Calculated properties

Compound	Symmetry	Theory	Result	experiment
β-SiC	-	DFT (PBE)	theoretical direct band gap 4.521 eV	smallest direct gap 6.0 eV (cubic, 300 K)
tetragonal NaMnAs	No. 129	DFT (PBEsol)	theoretical band gap E_g 0.24 eV	-